Within DFT (r2SCAN), a (1 1 0)-oriented AlGa₂Lu surface (space group Cmcm, No. 63) is found to have a work function of 3.47 eV.